## reaction [Hf(HO$_{2}$)(OH)$_{3}$(H$_{2}$O)$_{2}$](aq) ⇌ [Hf(O$_{2}$)(OH)$_{3}$(H$_{2}$O)$_{2}$]⁻(aq) + H⁺(aq), ligand, in any protonation state: peroxide
r2SCAN-D4/SMD//B3LYP-D4 with 12 explicit outer waters results
remark: the same calculation in ωB97M-V/SMD missed its lab check; the method's mean absolute error on like measurements is 2.6 log units
pKa at 25 °C: 4.1

## a-InGaZnO (In:Ga:Zn = 3:1:2), O atom (bonded to 3 In and 1 Zn; 3.76 Å from the defect) at interstitial H (charge -1; as H on metal; nearest metals Zn at 1.6 Å, Zn at 1.7 Å, Ga at 3.1 Å, In at 3.3 Å and In at 3.3 Å)
LAK on r2SCAN geometries results
remark: such values missed their lab check; a learned potential made the glass; usually not the lowest form at this charge
quadrupole coupling C_Q of ¹⁷O: 1.35 MHz